Calculated properties

When the initially bare rutile SnO₂(110) surface at HCl coverage of 0.8 nm⁻² (surface unit cell of 1.29 nm²) is calculated with r²SCAN+rVV10 (remark: sensitive to the slab's thickness), the Q_Bader (mean) of added Cl bound to 1 Sn is -0.61 e and the d(Cl-Sn), mean for added Cl bonded to 1 Sn is 2.393 angstrom.
When substitutional C on the Si site complexed with substitutional C on the Si site in β-silicon nitride (space group P6₃/m) (charge -2, atom: N with 2 Si at 1.62 Å, 2.7 Å from the defect) is calculated with HSE06 ΔSCF on r²SCAN geometries (remark: such values missed their lab check), the N 1s XPS chemical shift vs. the equivalent site in the defect-free crystal is -3.43 eV and the N 1s BE shift referenced to the mean over N sites in the pristine host is -3.33 eV.
When a neutral C atom on Si's site in H-covered Si(001)-2×1, strained by −1.5% in its plane (surface cell area 2.29 nm²) is calculated with r²SCAN+rVV10 (remark: this method missed its lab check), the layer-9-to-top-layer segregation energy, negative values favour segregation is -0.85 eV, the segregation energy to the 2nd atomic layer from the 9th (negative = energetically favored) is -0.53 eV, the segregation energy from the ninth to the third atomic layer (between the dimer rows), negative if favourable is 0.38 eV, the segregation energy from layer 9 to layer 3 (beneath a dimer row), negative if favorable is -0.58 eV, the segregation energy from layer 9 to layer 4 (between dimer rows), negative if favorable is 0.26 eV and the segregation energy from the ninth to the fourth atomic layer (under a dimer row), negative if favourable is -0.43 eV.
When a free-standing (011) film of 8 cation layers cut from polar orthorhombic (Pca21) Hf0.5Zr0.5O2 (polar axis c, Hf and Zr in alternate planes, in-plane lattice relaxed, with areas as cut, bare, faces named by its polarization as cut) is calculated with r²SCAN+rVV10 (remark: not checked against measurements; the film left that phase as it relaxed, and what it became depends on the search), the effective coordination number in cation layer 7, counted from the positively polarized surface is 6.7 and the effective coordination number in cation layer 8, counted from the positively polarized surface is 5.9.
When a freestanding 1.17-nm-thick (100)-oriented thin film of niobium phosphide (space group I4₁md) (conduction along [010] at 300 K, 7 atomic planes thick) is calculated with PBEsol + non-self-consistent spin-orbit coupling on rescaled r²SCAN geometries (remark: not checked against measurements; functionals differ widely on its moments; very sensitive to the Fermi level), the width-normalized ballistic conductance is 3.82 G₀/nm, the ballistic conductance per unit area is 0.254 ×10¹⁵ S/m², the ballistic conductance per unit area relative to bulk is 4.37 and the σ/σ_bulk in the constant relaxation time approximation with τ = τ_bulk is 2.17.
When the reaction RuH(PF2)(PF3)* → Ru(PF2)(PF3)* + H* on Ru(0001) is calculated with optB88-vdW//rev-vdW-DF2 (remark: the same calculation in rev-vdW-DF2 missed its lab check), the reaction barrier measured from the adsorbed reactant is 0.25 eV.
When substitutional Bi on the Al site in w-aluminum nitride (neutral defects, 1 × 10²⁰ cm⁻³, directionally averaged) is calculated with PBEsol (partly with r²SCAN force constants) + T-matrix and Boltzmann transport (remark: the same calculation in r2SCAN missed its lab check), the lattice thermal conductivity κ_L at 200 K is 104 W/mK, the lattice thermal conductivity κ_L at 400 K is 76.8 W/mK and the lattice thermal conductivity κ_L at 600 K is 59.3 W/mK.
When the band of the torsion of OH2 bonded to Ga (the 2nd highest in wavenumber of 3 such; one mode per cell) on GaN(0001), with OH on three in four of the top Ga atoms and H2O on the rest (1.0 nm² cell) is calculated with rev-vdW-DF2 (remark: the slab has an unscreened polarization field), the ω_harm is 802 cm^-1.
When an ordered monolayer of the thiol C2H6S (R-SH → RS* + ½ H2, R = ethyl) on clean Co(0001) (5.44 molecules per square nanometre, with 2 in the computational cell) is calculated with rev-vdW-DF2, the average number of bonds formed with the substrate is 3 per molecule and the average S–Co bond length (molecule–surface) is 2.31 angstrom.
When adsorbed CH₃C(O)₂N on Cu(111) is calculated with r²SCAN+rVV10//rev-vdW-DF2 (remark: the same calculation in rev-vdW-DF2 missed its lab check; some starts fell apart, so it may be short-lived), the E_form using CH₄, NH₃, H₂O and H₂ gases as references is 4.65 eV.
When InNi₂Y₂ (space group P4/mbm) (DFT-r2SCAN optimised crystal structure) is calculated with HSE06, the ρ₀λ product along a (constant mean free path approximation) is 23.0 ×10⁻¹⁶ Ω m², the ρ₀λ product along c (constant mean free path approximation) is 14.0 ×10⁻¹⁶ Ω m² and the ρ_0λ from the directionally averaged conductivity in the constant-mean-free-path approximation is 18.9 ×10⁻¹⁶ Ω m².
We ran RPBE//rev-vdW-DF2 on adsorbed CHC on Rh(111) with preadsorbed I at 4.0 atoms/nm² (1.01 nm² surface supercell) (remark: the same calculation in rev-vdW-DF2 missed its lab check on clean surfaces) and found that its E_f (vs. CH₄(g), H₂(g)) is 3.93 eV and its E_ads − E_ads(clean surface), positive if weaker is 0.73 eV.
We ran HSE06 on r²SCAN geometries on an O atom (bonded to 1 In, 1 Ga and 1 Zn; 2.67 Å from the defect) at interstitial H (charge -1; as a hydroxyl; nearest metals Ga at 2.4 Å, In at 2.7 Å, In at 2.9 Å, Zn at 2.9 Å and In at 3.1 Å) in amorphous In-Ga-Zn oxide (In:Ga:Zn = 2:1:1) (remark: such values missed their lab check; a learned potential made the glass; the structure isn't a minimum in HSE06; it may ionize in a larger cell; metals trap two of the electrons, and in HSE06 such forms are almost never as stable as charge +1; includes a lasting rearrangement of the glass) and found that its oxygen-17 quadrupolar coupling C_Q is 5.83 MHz.
We ran ωB97M-V//ωB97X-D3(BJ) on gaseous Rh(CO)(CNMe) (name: carbonyl(methyl isocyanide)rhodium) (remark: a ground state's spin is unsure) and found that its energy of the relaxed cation relative to the cation at the neutral geometry is -0.10 eV.
When a surface Co atom (bonded to 7 Si, and to C of the adsorbate; 0.5 Å below the adsorbate-free surface's top heavy atom) beside intact adsorbed CH2 on Si-terminated bare CoSi₂(111) surface (outermost trilayer Si-Co-Si) (adsorbed at an areal density of 0.91/nm²) is calculated with r²SCAN+rVV10, the length of the shortest cobalt–silicon bond is 2.26 angstrom, the largest bonded Co–Si distance is 2.39 angstrom and the Co–C(ads) bond length is 2.08 angstrom.
We ran scalar-relativistic r²SCAN on an isolated system of one neutral hydrogen atom and one neutral tungsten atom (spin-polarized (unrestricted), lowest state found) and found that its net number of unpaired spins at a separation of 0.3 Å is 5, its net number of unpaired spins at a separation of 0.35 Å is 5, its net number of unpaired spins at a separation of 0.4 Å is 5, its net number of unpaired spins at a separation of 0.45 Å is 5, its net number of unpaired spins at a separation of 0.5 Å is 5 and its net number of unpaired spins at a separation of 0.6 Å is 5.
We ran rev-vdW-DF2 on an ordered monolayer of the silanetriol C11H24O3Si (O-H* + R-Si(OH)3 → O-Si(OH)2R* + H2O, R = undec-10-enyl) on OH-terminated α-cristobalite SiO₂(101) (single silanols, 4.9 nm⁻²) (remark: this kind of calculation missed its lab check; the silanes aren't cross-linked) and found that its grafting density σ with the lower energy per molecule (tested at 2.45 and 4.9) is 2.45 molecules/nm².
We ran r²SCAN-D4//ωB97X-D3(BJ) on the gas-phase electron–SiF₃(OSiH₃) collision process yielding the SiF₂(OSiH₃)⁺ fragment ion, a neutral F atom and 2 free electrons (remark: not checked against measurements) and found that its reaction threshold energy from thermochemistry at 0 K is 14.90 eV.
We ran LAK + defect scattering theory on substitutional Pt on the Ni site in dinickel silicide (space group Pnma) (Ni 4c site with nearest-neighbor Si at 2.32 Å) (remark: not checked against measurements) and found that its average residual resistivity per at.% over crystal directions, dilute limit is 4.73 μΩ cm per at.%.
We ran r2SCAN on N_O in amorphous In-Ga-Zn-O (In:Ga:Zn = 1:1:4) (charge +1, as N bonded to an O, with O bonded to Zn at 1.89 Å, In at 2.17 Å, and N bonded to Zn at 1.93 Å, Zn at 2.00 Å, Zn at 2.02 Å, Zn at 2.49 Å) (remark: a learned potential made the glass) and found that its O–N bond distance is 1.533 angstrom, its largest harmonic vibrational wavenumber with only the defect atoms free to move is 754 cm^-1, its net Bader charge of that oxygen atom is -0.89 e and its net Bader charge of that nitrogen atom is -0.87 e.
We ran ωB97M-V/SMD//B3LYP-D4 with no outer waters on the aqueous [Al(C₄H₅O₆)(H₂O)₄]²⁺ ion (octahedral, singlet, ligand bound by 1 alcohol OH and 1 carboxyl O, protonated at alcohol O, carboxyl O and coordinated alcohol O; ligand, in any protonation state: L-tartrate) and found that its Wiberg index of the aluminum–carboxyl oxygen bond is 0.44, its Wiberg bond order from Al to the ligand's alcohol OH is 0.36, its min. Al–O(aqua) Wiberg bond order (WBO) is 0.36 and its highest WBI among the Al–H2O bonds is 0.38.
When Cl-for-Ru substitution at the CSL interface of RuAl(110) and TiN(111) (N-terminated) (solute coverage 1 atom per 1.64 nm², 13:21 coincidence cell, 11.3° rotation, TiN strained 1.7% and -1.2%) is calculated with PBEsol (remark: the same calculation in r2SCAN missed its lab check; an idealized interface, with no sites tried inside the TiN), the Rice-Wang strengthening energy per solute atom (positive = strengthening, negative = embrittling), solute remaining on the TiN surface is -1.30 eV.
When reacted SiH3Cl (split into SiH3 (on Ni and Si) and Cl (on Si)) on pristine (010) facet of Pnma NiSi (smallest lattice constant b) (adsorbed at an areal density of 0.89/nm²) is calculated with r²SCAN on r²SCAN+rVV10 geometries (remark: the thin slab distorts; the surface is metastable, as it has a lower form; other products may be lower), the post-adsorption work function φ is 4.68 eV.
When the reaction O-[C3H9Si]* + MoCp2H2 → O-MoH(C5H5)2* + [C3H9Si]H (MoCp2H2 = bis(cyclopentadienyl)dihydridomolybdenum) at a full inhibitor layer of (dimethylamino)trimethylsilane (bound by SiMe3(NMe2) + H* → SiC3H9* + C2H7N; 2.7 per nm²) on OH-terminated amorphous Al₂O₃ (7.2 OH nm⁻²) (supercell area 1.11 nm², p_gas = 10 Pa) is calculated with transition-state theory on r²SCAN+rVV10 (remark: not checked against measurements; from a constrained structure, not a true saddle; one patch of a glass that a learned potential made; the slab has a lower form; with estimated vibrations), the Arrhenius activation energy E_a with the adsorbed state as initial state, T = 250 °C is 3.39 eV, the log10 of the forward prefactor in s⁻¹ at 250 °C, with the adsorbed state as the initial state is 12.3, the log10 of the first-order rate constant for reaction of the adsorbed species, in s⁻¹, at 250 °C is -20.3, the log10 of the reverse rate constant in s⁻¹ at 250 °C is -3.5 and the log10 of the reactive uptake coefficient at 250 °C is -32.3.